1. In$_{3}$Se$_{2}$S (space group Cm), under biaxial strain of +2% in the (100) plane, other dimensions fixed: LDA calculated minimum direct energy gap 0.218 eV